First-principles data

When Mn$_{3}$Ni$_{2}$Be$_{20}$Al$_{5}$ (C2) is calculated with r2SCAN, the volume is 9.2 Å³ per atom.

When K$_{7}$Mg$_{3}$Os$_{2}$Ta$_{2}$O$_{12}$F$_{9}$ (P4/nmm) is calculated with r2SCAN+rVV10, the volume is 12.3 Å³ per atom.

When sillenite Bi$_{25}$FeO$_{40}$ (P23) is calculated with r2SCAN+U, the volume is 16.3 Å³ per atom.

When Zn5Se4S (R3m) is calculated with r2SCAN+rVV10, the volume is 21.9 Å³ per atom.